Computed values

crystal & system & theory & remark & Bader charge on the reacting Al atom in the transition state [e] & Bader charge on the reacting O atom in the transition state [e] & Bader charge on the reacting N atom in the transition state [e] & Bader charge on the reacting H atom in the transition state [e] \\
\hline
amorphous Al2O3 with 7.2×10¹⁴ OH/cm² & reaction aniline → NHPh* + H* (by N-H scission), 1.11 nm² periodic slab model & r2SCAN+rVV10 & one patch of a glass that a learned potential made; other bonds change too; the slab has a lower form & 2.59 & -1.59 & -1.40 & 0.57 \\